Calculated properties

Q: What does EAM (force field) give for NiPtAu8 (P4/m)?
A: The transverse sound velocity vt of the polycrystalline aggregate is 1.302 km s⁻¹ and the Debye temperature (elastic) is 173.6 K.

Q: What does DFT-LDA give for MgYAgAu (I4/mmm)?
A: The transverse sound velocity vt of the polycrystalline aggregate is 2.005 km s⁻¹ and the Debye temperature (elastic) is 249.6 K.

Q: What does DFT (PBEsol) give for InBPAs (Pmm2)?
A: The transverse sound velocity vt of the polycrystalline aggregate is 2.887 km s⁻¹ and the Debye temperature (elastic) is 361.5 K.

Task: estimate the DFT (PBEsol) result for In5GaAs4Sb2 (C222).
Answer: transverse sound velocity vt of the polycrystalline aggregate 2.099 km s⁻¹ and Debye temperature (elastic) 226.5 K

Q: What does MACE-MPA-0 (machine-learned potential) give for Fe6Al3VSi2 (Cmmm)?
A: The transverse sound velocity vt of the polycrystalline aggregate is 4.315 km s⁻¹ and the Debye temperature (elastic) is 637.8 K.

Q: What does MACE-MPA-0 (machine-learned potential) give for AlGa3GeSb2Te (Cm)?
A: The transverse sound velocity vt of the polycrystalline aggregate is 2.189 km s⁻¹ and the Debye temperature (elastic) is 237.7 K.

Task: estimate the DFT-LDA result for La2YScO6 (P-6m2).
Answer: transverse sound velocity vt of the polycrystalline aggregate 2.991 km s⁻¹ and Debye temperature (elastic) 375.7 K

Task: estimate the PET-OMat-S (machine-learned potential) result for CaPdRuSiGe (C2221).
Answer: transverse sound velocity vt of the polycrystalline aggregate 2.982 km s⁻¹ and Debye temperature (elastic) 377.8 K

Task: estimate the DFT (PBEsol) result for HfSiGe2O8 (C2/m).
Answer: transverse sound velocity vt of the polycrystalline aggregate 4.373 km s⁻¹ and Debye temperature (elastic) 678.7 K

Task: estimate the PET-OMat-S+D3(BJ) (machine-learned potential) result for HfZr2S6 (C2/m).
Answer: transverse sound velocity vt of the polycrystalline aggregate 2.759 km s⁻¹ and Debye temperature (elastic) 326.3 K

Task: estimate the PET-OMat-S (machine-learned potential) result for Ir4P4Te3S (R3).
Answer: transverse sound velocity vt of the polycrystalline aggregate 3.142 km s⁻¹ and Debye temperature (elastic) 396.0 K

Task: estimate the DFT (PBEsol) result for KInS (P21/m).
Answer: transverse sound velocity vt of the polycrystalline aggregate 1.839 km s⁻¹ and Debye temperature (elastic) 197.7 K

Q: What does DFT (PBEsol) give for SnSi3 (Cmcm)?
A: The transverse sound velocity vt of the polycrystalline aggregate is 3.578 km s⁻¹ and the Debye temperature (elastic) is 414.1 K.

Q: What does DFT (PBEsol) give for Sr8RuIr3 (Pm-3m)?
A: The transverse sound velocity vt of the polycrystalline aggregate is 1.605 km s⁻¹ and the Debye temperature (elastic) is 171.9 K.

Q: What does DFT (r2SCAN) give for oP10-chromium tetraboride?
A: The transverse sound velocity vt of the polycrystalline aggregate is 8.044 km s⁻¹ and the Debye temperature (elastic) is 1353 K.

Task: estimate the DFT (PBEsol) result for Li2ZnI4 (lithium tetraiodozincate) (Cmmm).
Answer: transverse sound velocity vt of the polycrystalline aggregate 1.574 km s⁻¹ and Debye temperature (elastic) 170.1 K